Compound  Symmetry  Theory  net magnetic moment μ [Bohr magnetons per atom]
TiCoNiPt  Pmmm  DFT-r2SCAN  0.2
monoclinic Ca₂Mn₂P₂N  C2/m  DFT-r2SCAN  0.0